Calculated properties

At the DFT-r2SCAN level, tetragonal cobalt titanium selenide Co3TiSe4 (P-4) shows a crystal density of 5.16 g/cm3 and a cohesive energy of the solid of 4.19 eV atom⁻¹.
According to DFT-PBE, trigonal lanthanum platinum iodide La2PtI2 (P-3m1) has a crystal density of 6.21 g/cm3, a cohesive energy of the solid of 4.68 eV atom⁻¹ and an electronic density of states at the Fermi level N(E_F) of 0.24 per eV per atom.